DFT results

Compound	Symmetry	Functional	Formation energy [eV per atom]
monoclinic BaTi30Mo6N39	Cm, #8	DFT (r2SCAN)	-1.65
orthorhombic MgZnBe3Se3S2	Cmc21, #36	r²SCAN+rVV10	-1.08